Simulation summary

bare Pt(111), surface Pt atom (bonded to 9 Pt, and to Mo of the adsorbate; 0.1 Å below the adsorbate-free surface's top heavy atom) beside the adsorbed product of the step Mo(CO)6 → Mo(CO)5* + CO*, coverage 0.94 per nm²; RPBE ΔSCF on r²SCAN+rVV10 geometries (remark: its lab check passed, but had no case like this; the program warned about the relaxation's electronic state; the product may have lower forms); binding energy Eb of the platinum 4f7/2 level with respect to the Fermi energy after calibration to one experimental line 71.22 eV; Pt 4f7/2 binding energy shift relative to the substrate peak 0.16 eV